{"compound": "amorphous Si3N4 with 4.3 F and 4.3 NH per nm²", "system": "surface N atom (bonded to H and Si, and to W of the adsorbate; level with the adsorbate-free surface's top heavy atom) beside reacted WF6 (split into F5W (on N) and F (on Si)), coverage 0.86 per nm²", "method": "r²SCAN on r²SCAN+rVV10 geometries", "remark": "one small patch, and a learned potential made the glass; the surface is metastable, as it has a lower form; other products may be lower", "Bader charge of N (ground state) [e]": -1.57, "Bader charge of N (with the core hole, counting its charge) [e]": -1.37}
{"compound": "bare, unpassivated (110) GaAs", "system": "N atom (in C2H6N; bonded to 2 C, and to Ga of the surface) of the adsorbed product of the step Ti(NMe2)4 → Ti(NMe2)3* + NMe2*, coverage = 0.74/nm2", "method": "r²SCAN on r²SCAN+rVV10 geometries", "remark": "the product may have lower forms", "Bader charge of N (ground state) [e]": -1.29, "Bader charge of N (with the core hole, counting its charge) [e]": -1.21, "adsorbate's gain of Bader electrons with the core hole (which overstates the charge transfer)": 0.29}
{"compound": "one additional N atom incorporated in an amorphous Ir45Ta55 matrix", "system": "in one cell, at the highest saddle of the easiest endless path, with nearby atoms Ta 2.02, Ta 2.07, Ir 2.19, Ir 2.20, Ta 2.58 Å away", "method": "r2SCAN", "remark": "a learned potential made the glass", "Bader charge of N [e]": -1.40, "rough partial volume of N [Å³]": 5.0, "largest displacement of a host atom (one of Ta) [Å]": 0.37}
{"compound": "bare AlN(10-10)", "system": "surface N atom (bonded to 3 Al, and to Pt of the adsorbate; 0.1 Å above the adsorbate-free surface's top heavy atom; one of 2 alike) beside adsorbed Pt(MeCp)Me3 (with a ligand detached from its metal), coverage 1.08 per nm²", "method": "r²SCAN on r²SCAN+rVV10 geometries", "remark": "partly dissociated, with a bond stretched by over 18%", "Bader charge of N (ground state) [e]": -2.18, "Bader charge of N (with the core hole, counting its charge) [e]": -1.67, "range of the initial-state N 1s shifts over the like atoms (highest less lowest) [eV]": 0.08}
{"compound": "uncovered (110) face of molybdenum", "system": "N atom (bonded to H and 2 C, and to Mo of the surface) of intact adsorbed HNEtMe, coverage = 0.89/nm2", "method": "r²SCAN on r²SCAN+rVV10 geometries", "Bader charge of N (ground state) [e]": -1.19, "Bader charge of N (with the core hole, counting its charge) [e]": -1.24, "adsorbate's gain of Bader electrons with the core hole (which overstates the charge transfer)": 0.44}
{"compound": "bare, unpassivated (10-10) GaN", "system": "surface N atom (bonded to H and 3 Ga; level with the adsorbate-free surface's top heavy atom) beside reacted hexafluoroacetylacetone (enol) (split into C5HF6O2 (on Ga and N) and H (on N)), coverage = 1.01/nm2", "method": "r²SCAN on r²SCAN+rVV10 geometries", "remark": "other products may be lower", "Bader charge of N (ground state) [e]": -1.50, "Bader charge of N (with the core hole, counting its charge) [e]": -1.34}
{"compound": "uncovered (111) face of palladium", "system": "N atom (in H3N2; bonded to 2 H and N, and to Pd of the surface) of the adsorbed product of the step N2H4 → NHNH2* + H* (N2H4 dissociates at a bond to H), coverage = 0.95/nm2", "method": "r²SCAN on r²SCAN+rVV10 geometries", "remark": "the product may have lower forms", "Bader charge of N (ground state) [e]": -0.78, "Bader charge of N (with the core hole, counting its charge) [e]": -0.98, "adsorbate's gain of Bader electrons with the core hole (which overstates the charge transfer)": 0.69}
{"compound": "aminated (001) surface of monoclinic HfO2 with 3.8 bridging NH2 and 3.8 bridging OH groups per nm²", "system": "N atom (bonded to 3 H, and to Hf of the surface; donating an H bond to O) of intact adsorbed NH3, coverage = 0.95/nm2", "method": "r²SCAN on r²SCAN+rVV10 geometries", "remark": "the surface is metastable, as it has a lower form", "Bader charge of N (ground state) [e]": -1.29, "Bader charge of N (with the core hole, counting its charge) [e]": -1.32, "adsorbate's gain of Bader electrons with the core hole (which overstates the charge transfer)": 0.18}